Formula, Symmetry, Case, Theory, Remark, Result
"p(2×2)-reconstructed Si(100) slab (initially adsorbate-free, tilted dimers) with Br added at a surface density of 5.1 nm⁻²", -, "recoil ejection of SiBr from the surface, kick along the outward normal to the group SiBr as a whole, which has 3 Si-Si bonds to the surface and whose Si lies 2.10 Å below the highest atom, 1.18 nm² cell at 0 K, one trajectory after a recoil of 17.2 eV", r²SCAN molecular dynamics, -, gain in potential energy (at 9.43 fs) 0.92 eV; gain in potential energy (at 19.32 fs) 2.71 eV; gain in potential energy (at 29.53 fs) 4.40 eV; gain in potential energy (at 40.14 fs) 5.36 eV; gain in potential energy (at 53.14 fs) 6.37 eV; gain in potential energy (at 64.96 fs) 7.27 eV
the gas-phase ligand exchange MoO(CH3)3Cl + Al(CH3)3 → MoO(CH3)4 + Al(CH3)2Cl, -, -, transition-state theory with Eckart tunneling on ωB97M-V//ωB97X-D3(BJ), "not checked against measurements; a lower saddle may exist; overstated, as the saddle lies below the reactants", "log10 of the rate constant in cm³ molecule⁻¹ s⁻¹ (100 °C, high-pressure limit) -12.8; log10 of the rate constant in cm³ molecule⁻¹ s⁻¹ (200 °C, high-pressure limit) -13.3; log10 of the rate constant in cm³ molecule⁻¹ s⁻¹ (300 °C, high-pressure limit) -13.7; log10 of the rate constant in cm³ molecule⁻¹ s⁻¹ (400 °C, high-pressure limit) -13.9"
OH-terminated amorphous InGaZnO₄ (6.9 OH nm⁻²), -, "band of the Ga-O stretch of OH bonded to Ga and In (2 modes per cell) at the reacting site after the step O-GaMe2* + H2O → O-GaMe(OH)* + CH4 (earlier: GaMe3 binds at O-H and loses Me as CH4), 1.2 nm² cell", PBEsol, "not checked against measurements; one small patch, and a learned potential made the glass; the product may have lower forms", "infrared intensity (per cell, field normal to the surface) 61 km/mol"
a-InGaO (In:Ga = 2:1), -, "O atom (bonded to 3 In and 1 Ga at 1.86 to 2.31 Å), defect-free, quenched sample 8", LAK on r²SCAN geometries, such values missed their lab check; a learned potential made the glass, quadrupole coupling C_Q of ¹⁷O -2.45 MHz
the aqueous oxidation of the Si-Si bond of SiH2-SiH2 in the ring SiH2(SiH2)4 (a cluster model of amorphous silicon) by H2O2, -, "3 further explicit waters, etchant at 1 mol/L, multistep oxidation", r²SCAN-D4/SMD//B3LYP-D4, this method missed its lab check; the change with temperature is unreliable, "log10 of the Eyring rate per bond in s⁻¹ (80 °C, 1 mol/L of etchant) -1.3"
the reaction Ir(Me-amd)(CO)2* → Ir(CH3NC(CH3)NCH2)(CO)2* + H* on Ir(111) precovered with 7.4 Si per nm², -, "1.61 nm² cell, Me-amd: N,N'-dimethylacetamidinate", optB88-vdW//rev-vdW-DF2, the same calculation in rev-vdW-DF2 missed its lab check on clean surfaces' barriers; the surface itself rearranges; it binds differently on the clean surface, "energy of the transition state less that on the clean surface, both relative to the gas 0.91 eV"
α-Al2O3, R-3c, "Na on Al's site, charge 0, spin 1, about C1 symmetry, nucleus: O with 4 Al at 1.84 to 2.05 Å, 2.77 Å from the atom with the most spin", r²SCAN on HSE06 geometries, -, quadrupole coupling eQVzz/h of ¹⁷O 1.46 MHz; net spin on the atom (in its Voronoi cell) 0.027 electrons
bixbyite In2O3, Ia-3, "Mg on In's site next to a vacancy of In, on the In site with 6 O neighbours at a mean 2.18 Å and the In site with 6 O neighbours at a mean 2.19 Å, net spin 2 μB at charge 0 and 1 μB at charge -1", HSE06, one vibration describes it poorly; from an extrapolated curve; such values missed their lab check, "Huang Rhys factor (charge -1, from the geometry of charge 0) 60"
(101̄0) face of beta-Si₃N₄ carrying 4.5 NH₂ and 4.5 NH groups per square nanometer, -, "etch step (*N)SiF3 + H2O(g) → *NH + SiF3(OH)(g) (H2O breaking the last Si-N back bond; once the site has reacted with 2 HF; the site also has a dative bond to *NH2), 1.32 nm² cell", HSE06-D3(BJ)//r²SCAN+rVV10, -, "computed gap of the thin slab with its surface states (before the step) 4.70 eV; highest occupied level of the slab (before the step, relative to vacuum) -5.64 eV; lowest unoccupied level of the slab (before the step, relative to vacuum) -0.94 eV; computed gap of the thin slab with its surface states (at the transition state) 4.55 eV; computed gap of the thin slab with its surface states (after the step, with any gaseous product gone) 4.59 eV; highest occupied level of the slab (after the step, with any gaseous product gone, relative to vacuum) -5.46 eV"
initially bare 4H-SiC(112̄0) after adsorption of 14.9 S per nm², -, "removal of one surface atom as SiS(g), 1.07 nm² cell", RPBE//r²SCAN+rVV10, "not checked against measurements; a rebuilt layer, which a real surface needn't reach; an upper bound", "removal energy (at the easiest site found, with any ligands taken from the surface) 3.21 eV"
a-GaZnO (Ga:Zn = 5:1), -, "O atom (bonded to 3 Ga at 1.82 to 2.01 Å), defect-free, quenched sample 7", LAK on r²SCAN geometries, such values missed their lab check; a learned potential made the glass, quadrupole coupling C_Q of ¹⁷O 4.82 MHz
monoclinic hafnium oxide, P2₁/c, "copper in an interstitial position neighboring lanthanum incorporated on the hafnium sublattice, charge -1, spin 1/2, about C1 symmetry, nucleus: O with 4 Hf at 2.10 to 2.26 Å, 2.88 Å from the atom with the most spin", DD-PBE0 on HSE06 geometries, this charge is never the stable one, isotropic ¹⁷O hyperfine coupling a -15.5 MHz; axial ¹⁷O hyperfine coupling b (A∥ = a + 2b) -7.61 MHz; quadrupole coupling eQVzz/h of ¹⁷O -0.65 MHz; net spin on the atom (in its Voronoi cell) 0.068 electrons
a bilayer of GaSe-type GaInS2 (S-In-Ga-S from the bottom) on HfSe2 in AbC CaaC stacking, -, "sites lettered from the bottom, anions in capitals, strained to a common lattice", optB86b-vdW, not checked against measurements; sensitive to the choice of valence shells, energy relative to AbC AbbA stacking 78.31 meV per unit cell; interlayer spacing between the facing atomic planes 3.616 Å
HZO, Pc, "tantalum incorporated on the hafnium sublattice neighboring scandium incorporated on the hafnium sublattice, polar orthorhombic phase, Hf and Zr in alternate (001) planes, charge +1, spin 1/2, about C1 symmetry, nucleus: Zr with 7 O at 2.02 to 2.27 Å, 2.27 Å from the atom with the most spin", HSE06, the isotropic part lacks core polarization, axial ⁹¹Zr hyperfine coupling b (A∥ = a + 2b) 0.35 MHz
amorphous indium gallium zinc oxide with an atomic ratio of In:Ga:Zn = 2:1:2, -, hydroxyl's O at interstitial H (charge +1), r²SCAN ΔSCF, "a learned potential made the glass; without the cell's charged background, about 0.2 eV higher per unit of positive charge; some sites aren't minima in HSE06; some sites include a lasting rearrangement of the glass", "core-level O 1s binding-energy shift (relative to its element's mean in the defect-free film, mean over the 4 sites where it's bonded to 1 In and 1 Zn) 1.26 eV; core-level O 1s binding-energy shift (relative to its element's mean in the defect-free film, mean over the 4 sites where it's bonded to 1 In and 2 Zn) 1.86 eV"
pristine Rh(111), -, "C atom (in a molecule with no bond to the surface; bonded to 2 H, C and Ga; one of 3 alike) of intact adsorbed GaEt3, coverage 1.01 per nm²", RPBE ΔSCF on r²SCAN+rVV10 geometries, "not checked against measurements; at best metastable, as a reacted form is lower; a charge-transfer final state, so the main line may lie higher", "core-level C 1s binding-energy shift (relative to C bonded to 2 H, C and Ga in gaseous GaEt3, after adding the adsorbate-free surface's work function) -0.89 eV"
amorphous In-Ga-Zn oxide (In:Ga:Zn = 1:2:1), -, "Ga atom (bonded to 4 O; 3.93 Å from the defect) at interstitial H (charge -1; as a hydroxyl; nearest metals Zn at 2.5 Å, Ga at 2.5 Å, Ga at 2.6 Å, Zn at 2.9 Å and Ga at 3.1 Å)", r2SCAN, "such values missed their lab check; a learned potential made the glass; it may ionize in a larger cell; metals trap two of the electrons, and in HSE06 such forms are almost never as stable as charge +1; includes a lasting rearrangement of the glass", quadrupole coupling C_Q of ⁷¹Ga 18.5 MHz; field-gradient asymmetry η 0.85
SiBr₂Cl adsorbed on a silicon-terminated Mo₃Si(110) slab precovered with 11.8 oxygen atoms per nm², -, 1.35 nm² cell, r²SCAN+rVV10//rev-vdW-DF2, "the same calculation in rev-vdW-DF2 missed its lab check on clean surfaces; the surface itself rearranges; the layer rearranges into a higher form than its reference, and a lower one may exist; the layer has a lower arrangement that the search missed", "formation energy (against HCl(g), SiH4(g), HBr(g) and H2(g)) -3.50 eV; change in adsorption energy from the clean surface (positive if weaker) 0.47 eV"
Co(tmeda)Cl2 adsorbed on Si-terminated CoSi2(111) precovered with 2.7 N(CH3)2 per nm², -, "1.49 nm² cell, tmeda: tetramethylethylenediamine", r²SCAN+rVV10//rev-vdW-DF2, "the same calculation in rev-vdW-DF2 missed its lab check on clean surfaces; a bond is so stretched that an adsorbate may be little more than its pieces; includes a transfer of charge that depends on the cell, and is probably overstated", adsorption energy (negative if bound) -1.62 eV
aqueous silicon–silicon bond oxidation in the Si(OH)₃–Si(SiH₃)₃ cluster model of Si with peracetic acid as the oxidizer, -, "3 further explicit waters, etchant at 1 mol/L, multistep oxidation", r²SCAN-D4/SMD//B3LYP-D4, this method missed its lab check, "Gibbs energy barrier at 25 °C (largest rise from the reactants or any minimum reached first) 57.6 kJ/mol; log10 of the Eyring rate per bond in s⁻¹ (25 °C, 1 mol/L of etchant) 2.7"
gas-phase dissociative electron capture by [NbCl₅(py)] producing [NbCl₅]⁻ and neutral pyridine, -, py: pyridine, ωB97M-V//ωB97X-D3(BJ), not checked against measurements, thermochemical threshold energy at 0 K -2.27 eV
cubic nickel disilicide, Fm3̄m, rhodium diffusing interstitially, r2SCAN, not checked against measurements, migration barrier (in all three dimensions) 2.84 eV; solution energy at the highest saddle (against bulk Rh) 3.04 eV
Cu at the coincidence interface of Mo(110) with two sheets of graphene, -, "one solute atom per 1.12 nm², matched at 16:22 surface cells, rotated by 6.2°, graphene strained by -0.1% and -2.6%", r²SCAN+rVV10, "not checked against measurements; an idealized interface, with no sites tried inside the graphene", segregation energy from a substitutional site in bulk Mo (negative if bound) (most stable site) -1.00 eV
c-boron nitride, -, "magnesium incorporated on the boron sublattice, charge 0, spin 1/2, about C3v symmetry", r²SCAN on HSE06 geometries, -, net spin on all the B atoms -0.02 electrons; net spin on all the Mg atoms 0.02 electrons; net spin on all the N atoms 1.00 electrons